First-principles data

the In₂Se(0001) surface [P6₃/mmc, No. 194] (d_slab = 11.3 Å) was studied in DFT (LDA), where its density of states within about 0.2 eV of the Fermi level equals 0.295 states/eV per atom.